formula  space group  method  remark  net magnetization [μB/atom]
Cu2GeTe2S  Imm2  r2SCAN  -  0.00
Zr3N4  I4132  r2SCAN  -  0.00
LaAcN2  Pc  r2SCAN+rVV10  -  0.00
OsSbS  P21/c  r2SCAN+rVV10  -  0.00
RbHf2Zr2N5  R3m  r2SCAN  -  0.00
Cs2NaGdH6  Fm-3m  r2SCAN  the magnetic order is undecided  0.00
Co2GaGe2  P-3m1  PBEsol  -  0.00
Y2NiSi3  C2221  r2SCAN  -  0.00
CsNaLiSb  P-3m1  r2SCAN+rVV10  -  0.00
NaBaBi  P-62m  r2SCAN  -  0.00
Ca5LaCoGe5  P21/m  r2SCAN  -  0.00
Sc6Al4N3  C2/m  r2SCAN  -  0.00
WAl4  Cm  r2SCAN  -  0.00
SbTe2  C2/m  r2SCAN+rVV10  -  0.00
KNaThIn2Pb3  Pmm2  r2SCAN  -  0.00
ordered Ba0.75Sr0.25O2  R-3  r2SCAN+rVV10  -  0.00